First-principles data

With r²SCAN, we obtain for CsCu3O2 (space group #164) a ΔE for O2 release of 3.32 eV per molecule and a mass of O2 liberated in step 1 per unit mass of starting material of 3.0 %.